{"compound": "hexagonal AmPd2Au3", "space_group": "P6/mmm, #191", "method": "r²SCAN", "americium 6d density of states at the Fermi energy per eV per americium atom": 0.22, "americium 5f density of states at the Fermi energy per eV per americium atom": 2.50, "palladium 4d density of states at the Fermi energy per eV per palladium atom": 0.23, "gold 5d density of states at the Fermi energy per eV per gold atom": 0.070}